Cd2SnSiAs4 in I-4 by SOGGA → ΔH_f -0.06 eV per atom
tetragonal Ni₂Au₄Ti₂B in I4/mmm by rMS-RPBEl (remark: doubtful: it includes the strain energy of another functional's geometry) → ΔH_f -0.11 eV per atom
NaGeO6I in P312 by r2SCAN (remark: doubtful) → m_h* (harmonic average over directions) 5.278 m₀
rhombohedral Al₂In₃P₂As₃ in R3m by r2SCAN → lowest zone-center optical phonon frequency (negative if imaginary) 37.12 1/cm
monoclinic Al₃InAs₂Sb₂ in Pm by HSE06 → calculated E_g 1.31 eV
tetragonal CuCo₂Hf in P4/mmm, using the HfRh₂Cu cell parameters by MACE-MPA-0 (machine-learned potential) → lowest zone-center optical phonon frequency (negative if imaginary) 114.0 1/cm
tetragonal Pt₈Ta in I4/mmm by PBEsol → average volume per atom 15.2 Å3/atom
trigonal Mo₃WSSe₇ in P3m1, at a pressure of 6 GPa by evGW0@r²SCAN → calculated min. direct gap 1.569 eV
tetragonal CdPb₄S₃Se₂ in I4mm by PBEsol (remark: without LO-TO splitting) → highest optical phonon frequency at Γ 211 1/cm
AgCuHgSnTe4 in I-4, at 4 GPa by r2SCAN → volume strain ε_V -7.113 %
HSbS2 in C2/m by r²SCAN+D3(BJ) → calculated E_g 1.52 eV
CaBe2N2 in I4/mcm by r2SCAN → elastic tensor component C33 134.1 GPa, elastic tensor component C44 46.53 GPa, Poisson's ratio (Hill) 0.251, polycrystalline longitudinal sound velocity 8.915 km/s, transverse sound velocity v_t of the polycrystalline aggregate 5.138 km/s, Θ_D (elastic) 775.1 K
tetragonal Al₃Cu₄Mo in P4/mmm by LDA → average volume per atom 12.7 Å3/atom
tetragonal HgCdMgS₃ in P4̄m2 by PBEsol → B_0 59 GPa
orthorhombic Bi₂Al₅AsSe₃ in Pmm2 by SevenNet-l3i5 (machine-learned potential) → B_0 28 GPa
antiperovskite Mg₃NAs by PBEsol → B_0 92 GPa